First-principles data

* clean (110) surface of molybdenum, C atom (bonded to 2 H and 2 C, and to Mo of the surface) of intact adsorbed butanal, adsorbed at a surface density of 0.89 × 10¹⁴ per cm²: RPBE ΔSCF on r2SCAN+rVV10 geometries (remark: its lab check passed, but had no case like this) binding energy Eb of the carbon 1s level with respect to the Fermi energy after calibration to one experimental line 285.10 eV
* Y4RuCd (F-43m), r2SCAN structure: LAK Sharvin conductance per unit area through the (001) plane 0.111 ×10¹⁵ S/m², Sharvin conductance per unit area through the (110) plane 0.112 ×10¹⁵ S/m², Sharvin conductance per unit area through the (111) plane 0.112 ×10¹⁵ S/m²
* Hf(NEtMe)4 adsorbed on bare α-quartz SiO2(0001), closed by siloxane bridges, undissociated, 0.70 molecules/nm²: r2SCAN+rVV10 Q_Bader(adsorbate), net 0.03 e, adsorption-induced vacuum level shift 0.06 eV
* OH-terminated α-Al2O3(0001) with 15.3 bridging OH nm⁻², band of the O-H stretch of OH bonded to two Al (the higher in wavenumber of 2 such; 3 modes per cell) at the reacting site before the step O-H* + SiMe3Cl → O-SiMe3* + HCl, A_cell = 1.4 nm²: r2SCAN+rVV10 (remark: not checked against measurements) out-of-plane IR intensity per cell 37 km/mol